## gas-phase reaction GaH2(OtBu) → GaH2(OH) + Me2C=CH2
ωB97M(2)//PBE0-D3(BJ) results
remark: not checked against measurements
enthalpy of activation at 298 K (one step): 247.9 kJ/mol

## Ir(acac)(CO)2 adsorbed on Ir(111) precovered with 6.2 CH3 per nm², 1.61 nm² cell, acac: acetylacetonate
rev-vdW-DF2 results
remark: this method missed its lab check on clean surfaces
chemisorption or physisorption energy (negative if bound): -1.70 eV
weakening of adsorption relative to the clean surface (positive if weaker): 1.28 eV

## wet-etch step in which aqueous HF2⁻ breaks the Ga-As bond of the GaAs cluster model Ga(OH)2(H2O)-AsH2, 3 additional explicit H₂O, etchant at 1 mol L⁻¹, path starting with binding of the new group at the metal center
ωB97M-V/C-PCM//B3LYP-D4 results
remark: this method missed its lab check; includes the metal's uptake of water; the metal may hold too few waters
free energy of the pre-reaction complex with respect to the isolated reactants at 25 °C: -3.5 kJ/mol
G(TS1) − G(separated reactants) for Ga–F formation at 25 °C: 26.0 kJ/mol
Gibbs free energy of the first intermediate (bond intact, new non-water ligand on the metal) relative to the separated reactants at 25 °C: -22.6 kJ/mol
ΔG‡(TS2, H transfer) measured from the separated reactants at 25 °C: 54.0 kJ/mol
second-intermediate free energy referenced to the free reactants (bond not yet broken, entering group other than water bonded to the metal, 25 °C): 52.7 kJ/mol
product-complex free energy at 25 °C, referenced to the free reactants: -39.2 kJ/mol

## an O vacancy near the interface of SiO2 on the polar faces of GaN, 1.8 Å into the amorphous SiO2 from interface 2, the N face, (000-1), of GaN against SiO2, at a site bonded to 1 Ga + 1 Si
HSE06 results
remark: one site in one model; the defect moves or rebonds away from this site; this method missed its lab check
isotropic HFCC (69Ga) of the atom with the largest spin population, charge state +1: 3597.3 MHz

## SiBr2I on Si-terminated Mo5Si3(110)
RPBE//rev-vdW-DF2 results
remark: the same calculation in rev-vdW-DF2 missed its lab check
formation energy ΔE_f with respect to gaseous HBr, SiH4, HI and H2: -1.92 eV

## amorphous In-Zn oxide (In:Zn = 1:2), O atom (bonded to 3 In and 1 Zn; 2.65 Å from the defect) at an O vacancy holding one H (charge +1; as H on metal; the missing O was bonded to 1 In and 2 Zn; nearest metals Zn at 1.9 Å, In at 2.0 Å, Zn at 2.0 Å, In at 3.2 Å and Zn at 3.3 Å)
HSE06 on r2SCAN geometries results
remark: such values missed their lab check; a learned potential made the glass
nuclear quadrupole coupling constant C_Q of ¹⁷O: 2.89 MHz

## clean C54-TiSi2(001) slab, C atom (bonded to 3 H and C) of intact adsorbed EtSH, at a coverage of 0.64/nm²
RPBE ΔSCF on r2SCAN+rVV10 geometries results
remark: not checked against measurements; the thin slab distorts; the surface is metastable, as it has a lower form; the hole is probably overscreened in this small cell; a charge-transfer final state, so the main line may lie higher
core-level C 1s binding-energy shift (relative to C bonded to 3 H and C in gaseous EtSH, after adding the adsorbate-free surface's work function): -1.00 eV

## gas-phase reaction GaBr3(NH2Me) → GaBr3 + MeNH2
a collision-limit estimate on ωB97M(2)//PBE0-D3(BJ) results
remark: not checked against measurements
upper bound on log10(k∞/s⁻¹) at 200 °C: 2.4
upper bound on log10(k∞/s⁻¹) at 300 °C: 5.2
upper bound on log10(k∞/s⁻¹) at 400 °C: 7.1

## gaseous CH2, name: methylene
ωB97X-D3(BJ) results
q_Hirshfeld(C): -0.12 e
Hirshfeld net atomic charge on each hydrogen: 0.06 e
C Hirshfeld spin population: 1.76
Hirshfeld spin population on each H atom: 0.12

## gaseous TiCl(OH)3⁻, doublet, anion of: chlorotrihydroxotitanium
ωB97X-D3(BJ) results
r(Ti-Cl): 2.393 Å
min. Ti-O distance (centre to ligand): 1.889 Å
longest Ti(center)–O(ligand) distance: 1.922 Å
θ_min(Cl–Ti–O): 97 degrees
max. bond angle Cl-Ti-O: 111 degrees
O-Ti-O bond angle (min.): 109 degrees

## AlMe2Cl adsorbed on Si0.5Ge0.5(100)-(2×1), with one H on each dimer atom, coverage 0.82 per nm², intact
HSE06-D3//r2SCAN+rVV10 results
remark: not checked against measurements; one random arrangement of the alloy
adsorption energy relative to half a free dimethylaluminum chloride molecule, [AlMe2Cl]2: -0.09 eV

## 4-atom Ag cluster on TiN(111) terminated by a complete NH layer at the positions of the next N layer, most stable cluster geometry obtained, surface reaction not included
PBEsol results
remark: the same calculation in r2SCAN+rVV10 missed its lab check; a larger cell may hold a lower, longer shape; an idealized termination
cluster binding energy per atom vs. separated adatoms on the surface (positive = bound): 0.92 eV
energy to remove one atom from the cluster as an isolated adatom: 1.17 eV
energy per metal atom referenced to the bulk phase of the metal: 1.45 eV
average binding energy per atom of the supported cluster, free-atom reference (positive = bound): 1.63 eV
fragmentation energy into adsorbed clusters of 2 and 2 atoms: 1.01 eV

## W2C (P-31m, #162), H bound to the C vacancy, most stable of the nonequivalent C vacancy sites, H neighboring 6 W
r2SCAN results
ħω_min of the three H normal modes (frozen host): 81 meV
second-lowest of the three local vibrational mode energies of H (host atoms fixed): 107 meV
highest of the three localised-mode energies of hydrogen (frozen host): 107 meV

## ZnSe, Zr replacing Zn (ZrZn)
r2SCAN results
remark: the spin is unsure
number of unpaired electrons (q = +2): 0.0
number of unpaired electrons (q = +1): 1
number of unpaired electrons (q = 0): 2
Zr local moment for q = +1 (PAW sphere): 0.66 Bohr magnetons
Zr local moment for q = 0 (PAW sphere): 1.16 Bohr magnetons

## TaNCl* decomposition to TaCl* + N* on the N termination of ε-TaN(10-11)
r2SCAN+rVV10//rev-vdW-DF2 results
remark: the same calculation in rev-vdW-DF2 missed its lab check; the saddle has no imaginary mode on a rigid slab
barrier height from the adsorbed reactant to the transition state: 1.51 eV

## an O vacancy with added Cl near the interface of amorphous HfO2 on amorphous In2O3, 5.4 Å into the amorphous HfO2 from interface 1
HSE06 results
remark: one site in one model
net magnetic moment (spin only) in charge state +1: 0.00 Bohr magnetons
distance from the Cl atom to its nearest bonded neighbor, Hf, in the +1 charge state: 2.516 Å
IAO charge on the chlorine atom (q = +1): -0.22 e

## BHN(CH3)2(a) → BN(CH3)2(a) + H(a) on the Mo(110) facet
rev-vdW-DF2 results
B-H bond length in the transition state (breaking bond): 1.81 Å
magnitude of the TS imaginary frequency with the slab atoms held fixed: 707 cm⁻¹
q_ads(TS), net Bader charge: -0.72 e
ZPE difference between transition state and initial state: -0.09 eV

## Si-terminated TiSi(210) (lattice parameters b < c < a) covered with atomic fluorine, supercell area of 0.97 nm²
r2SCAN+rVV10//rev-vdW-DF2 results
remark: not checked against measurements
mean energy of formation per adsorbate from F2(g) at 1.0 per nm²: -4.32 eV
mean energy of formation per adsorbate from F2(g) at 4.1 per nm²: -4.23 eV

## iPrOH adsorbed on amorphous Si2N2O with 1.7 NH2, 3.4 OH and 3.4 NH per nm², molecular adsorption, coverage 0.85 nm⁻²
r2SCAN+rVV10 results
remark: one small patch, and a learned potential made the glass; the surface is metastable, as it has a lower form
Q_Bader(adsorbate), net: 0.03 e
E_vac(after adsorption) − E_vac(before adsorption): -0.23 eV

## a free-standing (110) film of 4 cation layers cut from rutile (P42/mnm) TiO2, at +2% biaxial strain, bare
HSE06 on r2SCAN+rVV10 geometries results
remark: not checked against measurements
surface energy (mean of both faces, relative to the equally strained crystal): 0.5 J m⁻²
abs. face-to-face vacuum-level offset: 0.00 eV

## Si dangling bond (backed by two Si and one O) near the interface of SiO2 on Si(001) under 1.5% biaxial tension, 0.8 Å from interface 2 on the Si side
HISS results
remark: one site in one model; the same calculation in HSE06 failed its lab check
energy of the +1/0 charge transition level above the valence-band maximum of silicon: 0.57 eV

## gas-phase dissociative ionization e⁻ + Ti(CH2SiMe3)Cl3 → TiCl3 + CH2SiMe3⁺ (rearranged) + 2 e⁻
PBE0-D3(BJ)//ωB97X-D3(BJ) results
remark: not checked against measurements
minimum energy thermochemically required for the reaction at 0 K: 8.74 eV

## amorphous SiO2 with 4.1 OH/nm², band of the rock of CH3 bonded to C (mixed with the C-C stretch of CH3 bonded to C; the higher in wavenumber of 2 such; 2 modes per cell) at the reacting site after the step O-H* + O-Hf(NEtMe)3* → (O)2Hf(NEtMe)2* + HNEtMe (earlier: Hf(NEtMe)4 binds at O-H and loses NEtMe as HNEtMe), 1.5 nm² surface cell
r2SCAN+rVV10 results
remark: one small patch, and a learned potential made the glass; the product may have lower forms
relative weight of the specified vibration in the band: 33 %

## ZrO2:Ge (Pca2₁, Ge on 3.12% of cation sites), zero stress, single Zr31GeO64 SQS, single domain, axis 1 ∥ long axis, axis 3 ∥ P (fluorite reference)
r2SCAN results
remark: not checked against measurements
elastic stiffness constant C44: 81 GPa
elastic stiffness constant C55: 72 GPa
elastic stiffness constant C66: 109 GPa